1. SrSbS3 (Cc): r2SCAN+rVV10 formation energy -1.1 eV/atom
2. CsIrSn (P4/nmm): PBE formation energy -0.1 eV/atom